Calculated properties

Q: What does r²SCAN+rVV10 give for the etch step (*N)2(*NH)Si(CH3) + HF(g) → (*N)2(*NH)SiF + CH4(g) (HF replacing CH3) on β-Si3N4(0001) with 6.0 NH2 and 6.0 NH per nm² (1.50 nm² cell)?
A: The highest occupied level of the slab relative to the vacuum level before reaction is -4.31 eV, the LUMO level of the slab before the etch step (E_vac = 0) is -0.57 eV, the slab HOMO energy vs. vacuum after reaction, with any gas-phase product removed is -4.52 eV and the E_LUMO − E_vac of the slab (after the step, any gaseous product desorbed) is -0.61 eV.

Task: estimate the r²SCAN+rVV10 result for the etch step (*CH2)SiF3 + H2O(g) → *CH3 + SiF3(OH)(g) (H2O breaking the last Si-C back bond) on (101) surface of α-cristobalite SiO₂ with a single-silanol density of 4.9 nm⁻² (1.63 nm² cell).
Answer: slab HOMO energy vs. vacuum after reaction, with any gas-phase product removed -7.81 eV, E_LUMO − E_vac of the slab (after the step, any gaseous product desorbed) -1.25 eV and change in outward dipole moment per cell after the reaction step and removal of any gaseous product, relative to the surface before the step 0.38 e Å